With HSE06, we obtain for La₂Ru₂SnSi in P4mm an E_form of -0.8 eV per atom.

Calculations on GeSe2 in I-42d with LAK yield a V/N of 29 Å^3/atom.

With GFN1-xTB (tight binding), we obtain for WMo₂Se₆ in P-6m2 (-3% biaxial strain in the (0001) plane) (remark: doubtful: it relaxed to a cell whose proportions differ from the given one's by over 8%) a direction-averaged hole mass mh (harmonic mean) of 1.135 m0, an elastic strain energy of 19.48 meV/atom and a mean biaxial stress (tension positive) of -5.424 GPa.

With PET-MAD-S 1.6 (machine-learned potential), we obtain for W2Ru4IrPt in P1 a G_VRH of 151.2 GPa, a Young's modulus E in the Hill approximation of 382.3 GPa, an ω_max(Γ) of the simulation cell of 250.0 cm⁻¹, an E − E(Amm2 ordering) of -0.413 meV/atom, an isotropic Poisson ratio (VRH) of 0.264 and a longitudinal sound velocity vl (polycrystalline) of 5.284 km s⁻¹.